DFT results

- Mg3Pt2Sn4 (space group C2/m): DFT (r2SCAN) formation energy per atom -0.35 eV atom⁻¹